Calculated properties

At the r2SCAN meta-GGA level, tetragonal ordered BeGe0.5Si0.5P2 (I-4, no. 82) shows a formation energy of -0.40 eV atom⁻¹. At the r2SCAN meta-GGA level, Ti6C2N (C2/m) shows a formation energy of -0.97 eV atom⁻¹. According to r2SCAN+rVV10, monoclinic K4GeSe4 (P2_1, no. 4) has a magnetization M of 0.00 Bohr magnetons per atom. According to DFT (PBEsol), monoclinic CuGeSiP3 (Cm, no. 8) has a magnetization M of 0.00 Bohr magnetons per atom. At the the study of a defect (r2SCAN, against HSE06's band edges) level, the P interstitial (P(i)) in 9R perovskite BaSiO3 shows a defect formation energy (DFE) with E_F at the center of the band gap, under defect-favoring growth conditions of 4.76 eV. At the r2SCAN meta-GGA level, CuAu-type NbIr shows a computed electronic band gap of 0.00 eV. When NbIr (phase not stated) is measured, the band gap is 0 eV (a metal, no gap). At the derived from a search for surface states (r2SCAN+rVV10) level, tetragonal Ag2MgSiS4 (I-42m, no. 121) shows a semi-local surface gap normalised to the bulk value, E_g,surf/E_g,bulk of 100 %. At the r2SCAN meta-GGA level, the (100) surface of HfTi3N (C2/m) shows a surface energy per unit area of 2.08 J m-2. At the r2SCAN+rVV10 level, a monoclinic HgIn2Se3(10-1) slab (C2/m, no. 12) shows a surface energy per unit area of 0.22 J m-2. At the a search for hops corrected in HSE06 (with a learned potential, which alone relaxed some or all structures) level, scheelite-type CaWO4 (ion: Cu, by: interstitial, directions: 1) shows a HSE06 diffusion barrier for interstitial copper along the most favourable path of 1.09 eV. According to the study of a defect in HSE06 (with r2SCAN's lattice and size correction), interstitial Nb (Nb(i)) in rhombohedral ordered LiTa0.5Nb0.5O3 (R3, no. 146) has a donor level below the CBM (HSE06) of 0.78 eV, a HSE06 defect acceptor level above the VBM of 4.37 eV and a min(E_T − E_V, E_C − E_T) for the deepest defect level in HSE06 of 1.63 eV. According to r2SCAN meta-GGA, the (101) surface of K2MgSnS4 (I-4) (remark: perhaps lowered by a distortion) has a surface energy per unit area of 0.40 J m-2. At the r2SCAN meta-GGA level, monoclinic Fe5RhAl6 (P2/m, no. 10) shows a formation energy of -0.35 eV atom⁻¹. At the DFT (PBEsol) level, CsCl-type ScRu shows a density ρ of 7.64 g/cm^3, an energy above the convex hull of competing phases of -27 meV per atom and a DOS at the Fermi level of 0.95 per eV per atom. Experimentally, it has a density of 7.4 g/cm³ (B2). According to RPBE, a monoclinic Ca3V2O8(201) slab (C2/m, no. 12) (remark: relaxed again to an a axis 6% longer than its try's) has a ΔE_H (RPBE) of 0.56 eV. At the a hydrogen-like model (on r2SCAN's band mass) level, interstitial Zn in Sc2Se2S (C2/m) (remark: a hydrogen-like estimate) shows a donor depth below E_c of 0.01 eV and a distance of the deepest charge transition level from the closer band edge of 0.05 eV. At the the study of doping limits (r2SCAN, against HSE06's band edges) level, Ca2Bi2O5 (P-1) shows a p-type pinning energy relative to the VBM of 1.14 eV. According to r2SCAN meta-GGA, tetragonal Zr3Cu4Ge6 (I4/mmm, no. 139) has a bulk modulus K of 129 GPa. According to r2SCAN meta-GGA, a monoclinic CuZnAuSiTeSe2S(100) slab (P2_1, no. 4) (remark: on (100), next to Au) has an energy barrier for dissociating gaseous H2 on the surface (r²SCAN) of 0.757 eV, a r2SCAN energy of H2 fragments coadsorbed on neighboring sites of 0.47 eV and an E_TS for H2 dissociation in r2SCAN of 0.76 eV. At the PBE0 level, Sm2As4O9 (P-1) shows a formation energy of -2.12 eV atom⁻¹. At the r2SCANh level, tetragonal Ti15GeO32 (P-4m2, no. 115) shows a volume of 11.2 Å³/atom. At the r2SCAN+rVV10 level, an orthorhombic Sc6Pt5(013) slab (Immm, no. 71) shows a workfunction of 3.33 eV. According to the study of adsorption in HSE06 (starting from r2SCAN's structures), an orthorhombic MgCuGa(001) slab (Amm2, no. 38) (remark: on one of two sides that nearly tie) has a chlorine adsorption energy calculated with the HSE06 hybrid functional of -1.562 eV. At the r2SCAN+rVV10 level, orthorhombic Ba4Sb4Se11 (Pnnm, no. 58) shows a magnetization M of 0.00 Bohr magnetons per atom.